First-principles data

MoAg$_2$O$_4$ (Fd-3m) by r2SCAN+D3 (remark: D3 may have made this false; the highest of several) -> LO phonon at Γ 866 cm⁻¹
SiP$_2$O$_7$ (Pa-3) by PBE+D3 (remark: the highest of several) -> LO phonon at Γ 1305 cm⁻¹
chalcostibite CuSbS$_2$ by RPBE (remark: the highest of several in any direction) -> LO phonon at Γ 318 cm⁻¹
Pb$_2$KCl$_5$ (P2$_1$/c) by r2SCANh (remark: it relaxed far from the starting structure; the highest of several in any direction) -> LO phonon at Γ 229 cm⁻¹
wolframite-type MgWO4 (P2/c) by r2SCAN+D3 (remark: the highest of several in any direction) -> LO phonon at Γ 929 cm⁻¹
Ta3N5 (Cmcm) by r2SCAN+D4 (remark: the highest of several in any direction) -> LO phonon at Γ 961 cm⁻¹
YbTe (Fm-3m) by rVV10 (remark: the same as its TO mode, since it is a metal in this method) -> LO phonon at Γ 113 cm⁻¹; vs lab value: zone-centre LO phonon = 145 cm⁻¹ (IR)
YVO4 (I41/amd) by PBE+D3 (remark: the highest of several in any direction) -> LO phonon at Γ 941 cm⁻¹
W$_2$LuKO$_8$ (C2/c) by PBE0 (remark: the highest of several in any direction) -> LO phonon at Γ 968 cm⁻¹
MnCoNiLi$_3$O$_6$ (C2) by revPBE (remark: the highest of several in any direction) -> LO phonon at Γ 602 cm⁻¹
Co3O4 (Fd-3m) by PBE+D3 (remark: D3 may have made this false; the highest of several) -> LO phonon at Γ 604 cm⁻¹
Nd2Zr2O7 (Fd-3m) by r2SCAN+D3 (remark: the highest of several) -> LO phonon at Γ 673 cm⁻¹
cubic TiSrO$_3$ by HSE06 hybrid DFT (remark: the highest of several) -> LO phonon at Γ 782 cm⁻¹
double perovskite Ba2MgWO6 (Fm-3m) by r2SCAN meta-GGA (remark: the highest of several) -> LO phonon at Γ 707 cm⁻¹
rock-salt YbS by BLYP (remark: the same as its TO mode, since it is a metal in this method) -> LO phonon at Γ 184 cm⁻¹; vs lab value: zone-centre LO phonon = 276 cm⁻¹ (77 K, IR)
Al$_{14}$Ca$_{12}$O$_{33}$ (I-4) by r2SCAN+D3 (remark: the highest of several in any direction) -> LO phonon at Γ 943 cm⁻¹